ordered PbS$_{0.5}$Se$_{0.5}$ in P3m1 / PBEsol / lowest ω$_{opt}$(Γ) (< 0 if imaginary) 32.74 1/cm
LaRu$_{3}$Si$_{2}$ (lanthanum ruthenium silicide) in P6/mmm, -1.5% uniaxial strain along [0001] / MACE-MPA-0 (machine-learned potential) / lowest ω$_{opt}$(Γ) (< 0 if imaginary) 63.98 1/cm
TiMoS$_{3}$Se in P3m1 / GFN1-xTB (tight binding) (remark: doubtful: it relaxed to a cell whose proportions differ from the given one's by over 8%) / lowest ω$_{opt}$(Γ) (< 0 if imaginary) 15.53 1/cm
InGa$_{5}$As$_{3}$Bi$_{3}$ in P3m1 / PET-OMat-S+D3(BJ) (machine-learned potential) / lowest ω$_{opt}$(Γ) (< 0 if imaginary) 19.99 1/cm
ordered MoS$_{0.5}$Se$_{1.5}$, two-dimensional structure, +1% uniaxial strain along a shortest lattice vector / Stillinger-Weber (force field) / lowest ω$_{opt}$(Γ) (< 0 if imaginary) 124.1 1/cm
SrB$_{6}$ (strontium boride) in Pm$\bar{3}$m, -2.4% uniaxial strain along [110] / PBEsol / lowest ω$_{opt}$(Γ) (< 0 if imaginary) 146.4 1/cm
MgMnSSe in Pmm2 / PW91+U (remark: not the ground state) / lowest ω$_{opt}$(Γ) (< 0 if imaginary) 82.67 1/cm
Cd3SSeTe in P3m1, no. 156 / PET-OMAD-S (machine-learned potential) / lowest ω$_{opt}$(Γ) (< 0 if imaginary) 27.14 1/cm
ordered Cd$_{0.2}$Hg$_{0.2}$Zn$_{0.6}$Te in Cm / Stillinger-Weber (force field) / lowest ω$_{opt}$(Γ) (< 0 if imaginary) 39.19 1/cm
WSSe in Pm, -1.2% biaxial strain in the (001) plane / PBE+D3(BJ) / lowest ω$_{opt}$(Γ) (< 0 if imaginary) 27.85 1/cm
Ga$_{2}$AlP$_{3}$ (gallium aluminum phosphide) in P3m1, +2.4% biaxial strain in the (0001) plane / r2SCAN / lowest ω$_{opt}$(Γ) (< 0 if imaginary) 54.89 1/cm
rhombohedral BaTiO$_{3}$ / rigid-ion Morse (force field) (remark: doubtful) / lowest ω$_{opt}$(Γ) (< 0 if imaginary) 191.6 1/cm
ZnSe (zinc selenide) in P6$_{3}$mc, on the lattice of ZnS / Stillinger-Weber (force field) / lowest ω$_{opt}$(Γ) (< 0 if imaginary) 117.7 1/cm
Ba$_{4}$GeBr$_{4}$ in P$\bar{4}$3m / PBEsol / lowest ω$_{opt}$(Γ) (< 0 if imaginary) 34.43 1/cm
CuInSn intermetallic in Cm / SevenNet-l3i5 (machine-learned potential) (remark: doubtful) / lowest ω$_{opt}$(Γ) (< 0 if imaginary) 51.88 1/cm
WMn$_{3}$Zn$_{4}$ intermetallic in P4/mmm / MACE-MPA-0 (machine-learned potential) / lowest ω$_{opt}$(Γ) (< 0 if imaginary) -84.62 1/cm
α-Ti in P63/mmc, +0.75% uniaxial strain along [0001] / GFN1-xTB (tight binding) / lowest ω$_{opt}$(Γ) (< 0 if imaginary) 149.9 1/cm
ordered InP$_{0.5}$As$_{0.5}$ in P$\bar{4}$m2 / rev-vdW-DF2 / lowest ω$_{opt}$(Γ) (< 0 if imaginary) 54.20 1/cm
In$_{2}$GaAs$_{3}$ (indium gallium arsenide) in I$\bar{4}$m2 / PBE / lowest ω$_{opt}$(Γ) (< 0 if imaginary) 49.19 1/cm
ordered ZnSi$_{0.5}$Ge$_{0.5}$N$_{2}$ in Pc / PBEsol / lowest ω$_{opt}$(Γ) (< 0 if imaginary) 131.3 1/cm
CuZnO2 in P3m1 / PBEsol / lowest ω$_{opt}$(Γ) (< 0 if imaginary) 81.35 1/cm
ordered Hf$_{0.4}$Zr$_{0.6}$S$_{2}$, two-dimensional structure, +2.4% biaxial strain in its plane / r2SCAN / lowest ω$_{opt}$(Γ) (< 0 if imaginary) 30.54 1/cm
Sc2CH2 in I-4m2 / PET-OMAD-S (machine-learned potential) / lowest ω$_{opt}$(Γ) (< 0 if imaginary) 187.5 1/cm
cubic LaAlO$_{3}$ in Pm$\bar{3}$m, +3% uniaxial strain along [111] / PBEsol / lowest ω$_{opt}$(Γ) (< 0 if imaginary) 107.5 1/cm
ordered AlAs$_{0.25}$P$_{0.75}$ in P$\bar{4}$3m / PBE / lowest ω$_{opt}$(Γ) (< 0 if imaginary) 120.5 1/cm / one-third of the trace of the high-frequency dielectric tensor 8.457 / static refractive index n(0) averaged over directions 2.908 / n$_{e}$ − n$_{o}$ 0.000
ordered ZnS$_{0.25}$Se$_{0.5}$Te$_{0.25}$ in P3m1 / PBEsol+D3(BJ) / lowest ω$_{opt}$(Γ) (< 0 if imaginary) 34.14 1/cm
Hf$_{2}$N$_{2}$S in P6$_{3}$/mmc / PBE / lowest ω$_{opt}$(Γ) (< 0 if imaginary) 51.21 1/cm
KH$_{2}$PO$_{3}$S in Cm, -0.5% biaxial strain in the (010) plane / PBEsol / lowest ω$_{opt}$(Γ) (< 0 if imaginary) 84.96 1/cm / one-third of the trace of the high-frequency dielectric tensor 2.810 / static refractive index n(0) averaged over directions 1.676
InLi$_{7}$O$_{4}$ (indium lithium oxide) in Pmmm / SevenNet-l3i5 (machine-learned potential) / lowest ω$_{opt}$(Γ) (< 0 if imaginary) -122.0 1/cm
Mg$_{3}$PdCu$_{8}$ intermetallic in P$\bar{4}$m2 / MACE-MPA-0 (machine-learned potential) / lowest ω$_{opt}$(Γ) (< 0 if imaginary) 63.01 1/cm
1T-HfSe$_{2}$ in P$\bar{3}$m1, +3% biaxial strain in the (0001) plane, other dimensions held / PBE+D3(BJ) / lowest ω$_{opt}$(Γ) (< 0 if imaginary) 95.95 1/cm
InBPSb in R3m / PBEsol+D3(BJ) / lowest ω$_{opt}$(Γ) (< 0 if imaginary) 62.87 1/cm